DFT results

Q: What does optB88-vdW//rev-vdW-DF2 give for N2H4* → 2 NH2* on N/Ti-terminated TiN(100) (remark: not checked against measurements)?
A: The reaction energy (each species adsorbed separately) is -1.63 eV.

Task: estimate the LAK ΔSCF on r2SCAN geometries result for an In atom (with a share of the trapped electrons; neighbours O at 2.16, 2.18, 2.21 and 2.37 Å; nearest metal In at 2.92 Å; 2.87 Å from the defect) at interstitial H (charge -1; as a hydroxyl; nearest metals Ga at 2.4 Å, In at 2.8 Å, In at 2.9 Å, In at 3.1 Å and Ga at 3.1 Å) in amorphous In-Ga-Zn oxide (In:Ga:Zn = 3:2:1) (remark: not checked against measurements; a learned potential made the glass; metals trap two of the electrons, and in HSE06 such forms are almost never as stable as charge +1; includes a lasting rearrangement of the glass; without the cell's charged background, about 0.2 eV higher per unit of positive charge).
Answer: core-level In 3d binding-energy shift (relative to its element's mean in the defect-free film) -0.20 eV

Q: What does transition-state theory with Eckart tunneling on PW6B95-D3(BJ)//ωB97X-D3(BJ) give for the protolytic ligand substitution of Al(CH3)3(g) with HN(CH3)2(g) that produces Al(N(CH3)2)(CH3)2(g) and releases CH4(g) (remark: the same calculation in ωB97M-V missed its lab check on rates)?
A: The log10 of the rate constant in cm³ molecule⁻¹ s⁻¹ (100 °C, high-pressure limit) is -16.3, the log10 of the rate constant in cm³ molecule⁻¹ s⁻¹ (200 °C, high-pressure limit) is -15.9, the log10 of the rate constant in cm³ molecule⁻¹ s⁻¹ (300 °C, high-pressure limit) is -15.6 and the log10 of the rate constant in cm³ molecule⁻¹ s⁻¹ (400 °C, high-pressure limit) is -15.4.

Q: What does DFT (r2SCAN) give for an In atom (bonded to 5 O; to 4 O without the defect; 3.43 Å from the defect) at an O vacancy (charge +2; the missing O was bonded to 3 In and 1 Zn; nearest metals In at 2.4 Å, In at 2.6 Å, Zn at 2.8 Å, In at 3.2 Å and Zn at 3.3 Å) in low-density amorphous InGaZnO4 (5.24 g/cm³) (remark: not checked against measurements; a learned potential made the glass; includes a lasting rearrangement of the glass; without the cell's charged background, about 0.2 eV higher per unit of positive charge; with the core hole its sign may differ)?
A: The initial-state In 1s binding-energy shift (relative to its element's mean in the defect-free film) is -0.35 eV and the initial-state In 1s binding-energy shift (relative to the same atom without the defect) is -0.33 eV.

Task: estimate the PBEsol + defect scattering theory result for oxygen displaced off-center from the aluminum lattice site in cubic RuAl (Pm-3m) (remark: not checked against measurements; it's magnetic in only some functionals).
Answer: residual resistivity in the dilute limit 6.99 μΩ cm per at.%

Q: What does r2SCAN on r2SCAN+rVV10 geometries give for a surface O atom (bonded to 4 Mg, and to Zr of the adsorbate; 0.5 Å above the adsorbate-free surface's top heavy atom) beside intact adsorbed ZrCl4 on bare (100) face of MgO (surface concentration Γ = 0.71 nm⁻²) (remark: a bond of the surface opens)?
A: The Bader charge of O (ground state) is -1.43 e and the Bader charge of O (with the core hole, counting its charge) is -0.87 e.

Q: What does B3LYP-D4/C-PCM give for the second transition state in the aqueous cleavage of the Si-N bond of Si(NH2)3-NHSiH3 (a cluster model of silicon nitride) by OH⁻ with N(CH3)4⁺ (3 further explicit waters, etchant at 1 mol/L, its parts already together, associative path; at this point: H transfer)?
A: The Si-N distance (bond to the leaving group) is 1.767 Å and the magnitude of the imaginary frequency is 984 cm-1.

Task: estimate the ωB97M-V//ωB97X-D3(BJ) result for the gas-phase dissociation Si(vinyl)⁻ → Si + C2H3⁻ (remark: not checked against measurements).
Answer: dissociation energy at 0 K 3.79 eV

Task: estimate the rev-vdW-DF2 result for the reaction Al(acac)(CH3)2* → Al(CH3)2* + acac* on Mo(321) (acac: acetylacetonate) (remark: this method puts whole depositions too far uphill).
Answer: reaction energy (each species adsorbed separately) -0.03 eV

Task: estimate the binary-encounter-Bethe (BEB) theory on Hartree-Fock orbitals with an ωB97M-V threshold result for gaseous Y(MeCp)3 (name: tris(methylcyclopentadienyl)yttrium) (remark: not checked against measurements; Hartree-Fock's electronic state may differ from DFT's).
Answer: peak total electron-impact ionization cross section 44.5 Å² and electron energy at the peak of the ionization cross section 72 eV

Task: estimate the r2SCAN+rVV10 result for HexSH adsorbed on Si(100)-(2×1), with one Cl on each dimer atom (molecular adsorption, coverage 0.85 nm⁻²).
Answer: deformation energy of the surface 0.00 eV, deformation energy of the adsorbate 0.01 eV, interaction energy of the deformed adsorbate and surface -0.42 eV and nonlocal dispersion term of the adsorption energy -0.33 eV

Q: What does r2SCAN+rVV10 give for the ligand transfer F* + TiCl4 → Cl* + TiFCl3, which hands Cl to the added Al atom (originally bonded to 5 F) on α-AlF3(01-12) plus one AlF3 unit (simulation cell with a 1.92 nm² cross-section parallel to the surface) (remark: this method missed its lab check on barriers; a higher saddle may lie on the way; a lower path may exist; the barrier may be largely the molecule's release from another site)?
A: The activation barrier (from the adsorbed state) is 1.79 eV, the transition-state energy (relative to the separated reactants) is 0.14 eV, the reverse barrier (from the adsorbed products) is 1.85 eV and the overall barrier (largest rise from any state to a later one, desorption included) is 1.81 eV.